According to r2SCAN+U, tetragonal Fe2LaO7Sr2 (I4/mmm) has a σ_abs/V for a small spherical nanoparticle in water at λ = 400–700 nm of 4.6 μm²/μm³ and a σ_abs/V for a small spherical nanoparticle in water at λ = 700–1350 nm of 14 μm²/μm³.
According to r2SCAN+rVV10, BaGa2Po4 (I422) has a valence-band separation Ev1 − Ev2 of 0.22 eV.